First-principles data

[ωB97M-V/SMD//B3LYP-D4 with no outer waters] [Ir(C3H4N2)(OH)(H2O)4]2+ in water, octahedral, singlet, ligand bound by 1 ring N, protonated at ring N; ligand, in any protonation state: pyrazole: Wiberg bond order of the Ir–N(ring) bond = 0.53, Wiberg bond index (WBI) between Ir and the hydroxo ligand = 0.57, smallest Wiberg bond order among the Ir–OH2 bonds = 0.28, WBI_max(Ir–OH₂) = 0.38
[ωB97M-V/SMD//B3LYP-D4 with no outer waters] [Ir(CH3N5)(OH)(H2O)4]2+ in water, octahedral, singlet, ligand bound by 1 ring N, protonated at ring N; ligand, in any protonation state: 5-aminotetrazolate: Wiberg bond order of the Ir–N(ring) bond = 0.52, Wiberg bond index (WBI) between Ir and the hydroxo ligand = 0.56, smallest Wiberg bond order among the Ir–OH2 bonds = 0.29, WBI_max(Ir–OH₂) = 0.38